When the gas-phase silylation RuCl4 + SiHCl3 → Ru(SiCl3)Cl3 + HCl is calculated with CCSD(T)//ωB97X-D3(BJ) (remark: not checked against measurements; a ground state's spin is unsure), the enthalpy of reaction at 298 K is -63.3 kJ/mol.

When gaseous NbPhF4⁻ (doublet, anion of: tetrafluoro(phenyl)niobium) is calculated with ωB97X-D3(BJ), the maximum bond angle θ(F-Nb-F) is 179 deg.